Computed values

Calculations on K2NaFeF6 (Fm-3m) with r2SCAN, quasi-harmonic to first order yield a direction-averaged linear expansion coefficient αL(300 K) computed with the r2SCAN functional of 27.6 ×10⁻⁶ K⁻¹, an average Grüneisen parameter at 300 K (r2SCAN) of 1.56 and a constant-volume thermal pressure coefficient at 300 K from the r2SCAN functional of 3.97 MPa/K.